DD-r2SCAN gives the beryllium–hafnium complex (Be_Al–Hf_Al) in AlN (energetically preferred configuration in each charge state) (remark: not checked against measurements) a transition level above valence band (0/-1) of 5.90 eV, a pressure coefficient of the transition level's height above the valence band (0/-1) of 12 meV/GPa and a pressure coefficient of the transition level's depth below the conduction band (0/-1) of 32 meV/GPa.
DD-RSH-CAM gives Cr on Al's site in GaAlSb2 (P-4m2) (an ordered alloy) (remark: spin-orbit coupling matters here, and is left out; may be too deep; less sure for a partly filled d or f shell; this method missed its lab check) a transition level above valence band (0/-1) of 0.29 eV and a transition level below conduction band (0/-1) of 0.87 eV.
HSE06 on r2SCAN geometries gives an added Bi atom in a-La2O3 (most stable site in each amorphous cell, cell-averaged) (remark: not checked against measurements; a learned potential made the glass; this method may prefer other sites; charge or spin leaves the guest in some cells; a charge between them is left out, as it didn't stay on the guest) a transition level above valence band (+5/+3) of 0.98 eV.
r2SCAN with HSE06 band edges predicts that an iron interstitial defect (Fe_i) in rutile GeO2 (remark: a lower state may be missing; less sure for a partly filled d or f shell; a charge may not be stable; an unsure finite-size correction; the host's gap may be too narrow) has a transition level above valence band (+4/+3) of 0.08 eV and a transition level below conduction band (+4/+3) of 3.67 eV.
DFT-r2SCAN gives F on O's site next to Ge on La's site in hexagonal La2O3 (P-3m1) (in its lowest form at each charge) (remark: its two charges lie on unlike sites or axes; not checked against measurements) a transition level above valence band (+2/0) of 2.60 eV, a pressure coefficient of the transition level's height above the valence band (+2/0) of 8 meV/GPa and a pressure coefficient of the transition level's depth below the conduction band (+2/0) of -7 meV/GPa.
DFT-HSE06 gives molybdenum on the titanium site (Mo_Ti) in rhombohedral BaTiO3 (remark: less sure for a partly filled d or f shell; the host's gap is unsure) a transition level above valence band (+2/+1) of 2.60 eV and a transition level below conduction band (+2/+1) of 1.56 eV.
HSEsol gives the chlorine–zinc complex (Cl_O–Zn_Cu) in cuprite Cu2O (energetically preferred configuration in each charge state) (remark: not checked against measurements) a transition level above valence band (+1/0) of 0.54 eV, a pressure coefficient of the transition level's height above the valence band (+1/0) of -86 meV/GPa and a pressure coefficient of the transition level's depth below the conduction band (+1/0) of 109 meV/GPa.
DFT-HSE06 gives manganese on the aluminum site (Mn_Al) in CuAu-I Ga0.5Al0.5As (alloy with an ordered atomic arrangement) (remark: may be too deep; less sure for a partly filled d or f shell; this method missed its lab check) a transition level above valence band (0/-1) of 0.33 eV and a transition level below conduction band (0/-1) of 1.51 eV.
DFT-HSE06 predicts that a nitrogen interstitial defect (N_i) in ordered In0.5Al0.5P (P-4m2, #115) (remark: a lower state may be missing; this method missed its lab check) has a transition level above valence band (+1/0) of 0.34 eV, a transition level below conduction band (+1/0) of 1.93 eV, a transition level above valence band (0/-1) of 1.01 eV and a transition level below conduction band (0/-1) of 1.25 eV.
DFT-HSE06 predicts that the boron–vacancy complex (B_Si–V_Si) in 4H-SiC (energetically preferred configuration in each charge state) (remark: the spin is unsure; the pair may not be bound; its two charges lie on unlike sites or axes; not checked against measurements) has a transition level above valence band (-2/-3) of 2.69 eV, a pressure coefficient of the transition level's height above the valence band (-2/-3) of 10 meV/GPa and a pressure coefficient of the transition level's depth below the conduction band (-2/-3) of -8 meV/GPa.
DD-PBE0 on r2SCAN geometries gives Ti interstitial in hydrogenated amorphous silicon nitride (a-SiN:H, 20 at.% H) (most stable site in each amorphous cell, cell-averaged) (remark: not checked against measurements; the glass is a bond-switching model; this method may prefer other sites) a transition level above valence band (+1/0) of 3.42 eV.
HISS predicts that a hydrogen interstitial defect (H_i) in h-BN (P63/mmc, #194) (total magnetic moment 1 μB for q = 0 and 0 μB for q = -1) (remark: one charge is never the lowest (negative U); this method missed its lab check) has a transition level above valence band (0/-1) of 2.85 eV and a transition level below conduction band (0/-1) of 3.41 eV.
DFT-HSE06 gives the fluorine–vacancy complex (F_O–V_O) in alpha-quartz SiO2 (μ_tot(q = +3) = 0 μB, μ_tot(q = +2) = 1 μB, q = +2 in a metastable atomic configuration) (remark: one charge is never the lowest (negative U); the pair isn't bound at some charges; an unsure charge correction) a transition level above valence band (+3/+2) of 3.23 eV and a transition level below conduction band (+3/+2) of 4.59 eV.
r2SCAN with HSE06 band edges gives niobium on the aluminum site (Nb_Al) in ordered Ga0.875Al0.125As (F-43m, #216) (alloy with an ordered atomic arrangement) (remark: spin-orbit coupling matters here, and is left out; less sure for a partly filled d or f shell; a charge may not be stable) a transition level above valence band (+2/+1) of 0.00 eV and a transition level below conduction band (+2/+1) of 1.48 eV.
DFT-HSE06 gives carbon on the lanthanum site (C_La) in rhombohedral LaAlO3 (R-3c, #167) (remark: r2SCAN misplaces the host's 4f levels; a charge may not be stable; the host's gap may be too narrow; this method missed its lab check) a transition level above valence band (-2/-3) of 5.35 eV and a transition level below conduction band (-2/-3) of 0.13 eV.
r2SCAN+rVV10 with HSE06 band edges + a hydrogenic model with r2SCAN's band mass gives a sodium interstitial defect (Na_i) in B1 PbSe (remark: a lower state may be missing; spin-orbit coupling matters here, and is left out; this method missed its lab check) a transition level above valence band (+1/0) of 0.72 eV and a transition level below conduction band (+1/0) of 0.00 eV.